{"compound": "tetragonal rutile stannic oxide", "system": "P dopant on an O site, net charge +3, off-centre P in the optimised geometry, akin to an interstitial with an adjacent vacancy", "method": "DFT-r2SCAN", "P displacement from the ideal lattice site [Å]": 1.34}